Formula & Symmetry & Functional & Mean atomic volume [Å^3/atom] \\
\hline
CuPt-ordered In$_{0.5}$Ga$_{0.5}$Sb & R3m & DFT (LDA) & 30.7 \\